formula  space group  case  functional  remark  result
Ag2AlGaSe2Te2  C2  -  DFT-HSE06  -  theoretical band-gap energy 1.7 eV
CoGa2Se4  I-42m  -  TASK  -  net magnetization 0.0 μB per atom
Ac2SeSBr2  P-4m2  -  DFT-r2SCAN  without LO-TO splitting  highest phonon wavenumber at q = 0 (without LO–TO splitting) 210 cm^-1
HfAg  P4/nmm  -  PET-MAD-S 1.6 (machine-learned potential)  -  cell volume per atom 19 Å³ per atom
Y3PdAl3Si2  P-62m  -  DFT-r2SCAN  -  ρ_ph(300 K) in the ab plane 44.88 μΩ-cm; c-axis electron-phonon resistivity at 300 K 64.45 μΩ-cm; electron-phonon mass enhancement parameter λ 0.463; electron MFP at 300 K 6.049 nm
LiTl4Br3I2  C2/m  -  DFT-HSE06  without LO-TO splitting  highest phonon wavenumber at q = 0 (without LO–TO splitting) 444 cm^-1
BaPtAs2O8  C2/m  -  r2SCAN+D3(BJ)-ATM  doubtful: it includes the strain energy of another functional's geometry  formation energy -1.6 eV atom⁻¹
MgZnO2  P4/mmm  at 10 GPa  DFT-PBEsol  without LO-TO splitting  highest phonon wavenumber at q = 0 (without LO–TO splitting) 539 cm^-1
Cs2CaZnAs2  P-4m2  -  DFT-r2SCAN  -  cell volume per atom 32 Å³ per atom
ScSi2TaO8  I-4m2  -  SG4  -  cell volume per atom 10 Å³ per atom
KTl2AlF6  Fm-3m  -  SevenNet-l3i5 (machine-learned potential)  -  softest optical mode frequency at q = 0 (negative if unstable) -52.67 cm^-1
Li6TePo2  Immm  -  DFT-r2SCAN  -  cell volume per atom 24 Å³ per atom
KLi2F3  Immm  -  DFT-r2SCAN  doubtful  hole effective mass (harmonic mean over directions) 2.409 m₀
LiLuS2  R-3m  -  DFT-HSE06  -  theoretical band-gap energy 2.8 eV
SrBe2P2  P-3m1  -  PET-OMAD-S+D3(BJ) (machine-learned potential)  -  softest optical mode frequency at q = 0 (negative if unstable) 138.4 cm^-1; orientation-averaged phonon thermal conductivity at 300 K 20.06 W m⁻¹ K⁻¹; κ_ph(300 K) perpendicular to the c axis 23.53 W m⁻¹ K⁻¹; κ_L along the c axis at 300 K 13.13 W m⁻¹ K⁻¹; average lattice thermal conductivity of the isotopically pure crystal at 300 K 20.18 W m⁻¹ K⁻¹
MnCu2SnTe3Se  Cm  on the lattice of MgCu2SnTe3Se  DFT-r2SCAN  -  net magnetization 0.6 μB per atom